When AlIn5P6 (space group P-4m2) is calculated with DFT (PBE), the theoretical largest energy gap near the Fermi level is 0.949 eV and the theoretical gap between the highest occupied and lowest unoccupied levels is 0.949 eV.

When a Cu(Mn) center in cubic perovskite potassium manganese trifluoride (space group Pm-3m) (dopant: Cu, 25%) is calculated with HSE06 hybrid DFT (remark: not the ground state), the theoretical largest energy gap near the Fermi level is 3.195 eV, the theoretical gap between the highest occupied and lowest unoccupied levels is 0.000 eV, the total magnetic moment per cell is 14 μB and the largest local spin magnetic moment μ_spin is 4.555 μB.

We ran r2SCAN+rVV10 on ZrHfSi2Se2 (space group P4mm) and found that its frequency of the highest optical mode at Γ in the computed cell is 396.9 1/cm.

We ran PBEsol+D3(BJ) on the (11-20) surface of CdZnSSe (space group R3m) (8.2 Å film) and found that its ionization potential is 5.9 eV.

When LiAgCl2 (space group P4/mmm) is calculated with PET-OMAD-S (machine-learned potential), the shear modulus (VRH average) is 12.50 GPa, the Hill-averaged Young's modulus is 34.40 GPa, the c11 is 62.79 GPa, the c12 is 40.28 GPa, the c13 is 35.31 GPa and the c33 is 70.02 GPa.

We ran SevenNet-l3i5 (machine-learned potential) on a P(O) center (site 3 of 5) in silicon dioxide (space group C2) (substitution level 1/16) and found that its substitution energy E_sub is 5.7 eV.

When a 2D form of SnSSe (space group C2/m) (1-layer slab) is calculated with HSE06@PBE, the EA is 5.1 eV.

We ran DFT (PBE) on a Ni(Cu) center in C15 CuBe2 (substitution level 1/8) and found that its unit cell dimension a is 5.987 Å, its mean dopant–neighbour distance over the 16 closest atoms is 2.489 Å and its volume change per atom is -0.877 %.

When GaAlYN3 (space group Cc) is calculated with PET-OMat-S (machine-learned potential), the transverse acoustic velocity v_T in polycrystalline form is 3.789 km/s and the elastic Debye temperature θ_D is 535.2 K.

When the (11-20) surface of KLuF4 (space group R-3m) (7.7 Å film) is calculated with DFT (PBEsol) (remark: doubtful), the theoretical energy band gap is 5.8 eV.

When a (101)-oriented film of CuTh2 (ca. 9 Å thick, outermost copper exchanged for gold) is calculated with DFT (PBEsol), the WF is 3.4 eV.

We ran PBE+D3 on B1 barium selenide (remark: doubtful: it includes the strain energy of another functional's geometry) and found that its formation energy per atom is -2.1 eV atom⁻¹. As measured, it has a formation enthalpy of -89 kcal/mol (298.15 K).

When a Mn(Cu) center in TlCu2Te2 (space group I4/mmm) (substitution level 1/10) is calculated with MACE-MPA-0 (machine-learned potential), the substitution energy E_sub is -0.4 eV.

When the (10-11) surface of Li2SnN2 (space group P-3m1) (5.0 Å film) is calculated with DFT (PBEsol), the ionization potential is 3.1 eV.

When Si substituting for Ga in calcite-type GaBO3 (space group R-3c) (1 in 8) is calculated with DFT-LDA (remark: doubtful: it includes the strain energy of another functional's geometry), the substitution energy E_sub is 0.8 eV.

When a (11-20)-oriented ordered Ga0.75Al0.25N surface (space group P3m1) (t_film = 6.4 Å) is calculated with PET-OMAD-S (machine-learned potential), the E_surf is 1.9 J m-2.

We ran DFT (PBE) on a (010)-oriented Ga2InP3 surface (space group Imm2) (t_film = 17.7 Å) and found that its ionization potential is 5.3 eV.

We ran DFT (PBE) on ordered AlP0.5As0.5 (space group C2) and found that its bulk modulus B_0 is 75 GPa.

When the (100) surface of NaBiS2 (space group Fdd2) (9.9 Å film) is calculated with PET-MAD-S 1.6 (machine-learned potential), the E_surf is 0.6 J m-2.

When Si substituting for N (site 3 of 4) in In3AlN4 (space group Cm) (1 in 16) is calculated with MACE-MPA-0 (machine-learned potential), the substitution energy E_sub is 2.8 eV.

We ran DFT-LDA on a Vac(Sn) (q = 0) center (next to 3 S and 3 Te) in Sn2S2SeTe (space group P3m1) (24-atom supercell, elemental reference states) (remark: doubtful: it includes the strain energy of another functional's geometry) and found that its formation energy is 2.1 eV.

We ran PET-OMAD-S (machine-learned potential) on InAl3As4 (space group I-42m) and found that its V/N is 24 A^3/atom.

When a Ca(Na) center in InNaCs2F6 double perovskite (substitution level 1/4) is calculated with DFT (PBE) (remark: doubtful), the total magnetic moment per cell is 0.380 μB and the largest local spin magnetic moment μ_spin is 0.017 μB.

We ran GFN1-xTB (tight binding) on SnZnPb6Se3Te5 (space group Amm2) and found that its frequency of the highest optical mode at Γ in the computed cell is 182.0 1/cm.